DFT results

DFT-r2SCAN run on Na4Li7MgSn4 (P-43m) finished: density = 3.20 g/cm³, energy above competing phases = 14 meV/atom, cohesive energy = 2.23 eV/atom, states at Fermi level = 0.38 per eV per atom
DFT-HSE06 run on AgGe2SbTe4 (R3m) finished: calculated least direct gap = 0.90 eV
DFT-r2SCAN run on WMo2Tc3Al (P4/nmm) finished: bulk modulus = 265 GPa
r2SCAN+rVV10 run on Tl4BaSe7 (P4212) finished: density = 7.51 g/cm³, energy above competing phases = 47 meV/atom, cohesive energy = 3.17 eV/atom